Calculated properties

Compound & Space group & Case & Method & Remark & Result \\
\hline
Mn & P6₃/mmc & neutral interstitial Mn (Mnᵢ), cell size N_atoms = 36 & HSE & - & density of states within about 0.4 eV of the Fermi level 0.784 states/eV per atom \\
HfTi₃C₂ & P-3m1 & - & vdW-DF3-opt2 & - & density of states within about 0.4 eV of the Fermi level 0.854 states/eV per atom \\
K4Y2Sb2Se7I & P1 & middle pair & r²SCAN & - & calculated widest gap near the Fermi level 0.987 eV; calculated gap between filled and empty levels 0.987 eV \\
Ca₂Pt₃PdSi₄ & C222 & neutral interstitial Si (Siᵢ), cell size N_atoms = 30 & r²SCAN+SOC & - & density of states within about 0.4 eV of the Fermi level 0.348 states/eV per atom \\
Rh₅Ni₄ (101) surface & I4/mmm & 6.6 Å thick & HSE & doubtful: it includes the strain energy of another functional's geometry & surface energy 1.93 J/m2 \\
CrAl₃ & - & (0001)-oriented slab, thickness ~9 Å, In replacing the outermost Al atoms & DFT-LDA & - & density of states within about 0.2 eV of the Fermi level 0.569 states/eV per atom; spin polarisation near the Fermi level -6.30 %; largest spin moment on one atom 2.093 μB \\
SrRhSn & P4/nmm & (100) surface, 9.0 Å film & HSE & - & work function 3.16 eV \\
Ca₂Zn₄GeSi₃ & C222 & Ga at the Si position (GaSi) (5-fold site), on 1 of 9 sublattice sites & r²SCAN & - & lattice constant a 5.897 Å; lattice constant b 5.905 Å; lattice constant c 10.52 Å; mean distance from the doped site to its 5 nearest neighbours 2.515 Å; change in volume per atom 0.234 % \\
KInCl3 & R-3 & - & MACE-MPA-0 (machine-learned potential) & - & shear modulus (Hill average) 5.81 GPa; Young's modulus (Hill average) 15.52 GPa; elastic constant C11 29.03 GPa; elastic constant C12 15.93 GPa; elastic constant C13 11.02 GPa; elastic constant C33 16.75 GPa \\
HfZrSn2S8 & I-4m2 & - & HSE & - & lattice constant a 8.383 Å; lattice constant c 8.041 Å \\
SrNiCu2 & R-3m & (11-20) surface, 6.2 Å film & r²SCAN & - & mean distance to the nearest neighbour 2.503 Å; distance between the film's outermost nuclei 4.351 Å; shortest distance between two atoms 2.341 Å \\
PtIn₅ (100) surface & P2₁/m & 12.5 Å thick & HSE & doubtful: it includes the strain energy of another functional's geometry & surface energy 0.56 J/m2 \\